First-principles data

r2SCAN predicts that the (10-11) surface of T2-MgAl₂C₂ (space group P-3m1) (7.9 Å thick film) has a surface energy σ of 1.62 J/m².

PBEsol gives the (100) surface of LaCuOSe (space group P4/nmm) (8.0 Å film) a surface energy σ of 0.79 J/m².

PBEsol predicts that the (0001) surface of C40 niobium disilicide (8.8 Å thick film) has a surface energy σ of 2.50 J/m².

MEAM (force field) gives the (11-20) surface of FeCo6 (space group R-3m) (6.1 Å film) (remark: doubtful: the cell isn't fully relaxed) a surface energy σ of 2.14 J/m².

PBEsol predicts that the (1 0 0) surface of Pd₂GeSi (space group Pmn2₁) (3.5 Å thick film) (remark: doubtful: it includes the strain energy of another functional's geometry) has a surface energy σ of 1.26 J/m².

PBE gives the (100) surface of TaWO4 (space group Cmmm) (14.0 Å film) (remark: doubtful: it includes the strain energy of another functional's geometry) a surface energy σ of 1.27 J/m².

PBE+D3 gives the (0001) surface of alpha-quartz silica (11.0 Å thick film) (remark: doubtful: it includes the strain energy of another functional's geometry) a surface energy σ of 2.31 J/m². Measurements on SiO2 (quartz, P3121) find a mean surface energy of 0.78 J/m² (powder).

WC predicts that the (0001) surface of δ-Al₃Ni₂ (14.7 Å thick film) (remark: doubtful: it includes the strain energy of another functional's geometry) has a surface energy σ of 1.85 J/m².

PBEsol gives the (1 0 0) surface of HfVO₄ (space group Cmmm) (13.1 Å thick film) a surface energy σ of 0.64 J/m².

CHGNet 0.3.0 (machine-learned potential) predicts that the (11-20) surface of CoAg (space group P-6m2) (6.8 Å thick film) has a surface energy σ of 0.68 J/m².

PBE gives the (1 1 0) surface of purple plague (AuAl₂) (space group Fm-3m) (4.3 Å thick film) a surface energy σ of 1.06 J/m².

PBE predicts that the (1 0 0) surface of CsTlP₂S₆ (space group Imm2) (14.2 Å thick film) (remark: doubtful: it includes the strain energy of another functional's geometry) has a surface energy σ of 0.09 J/m².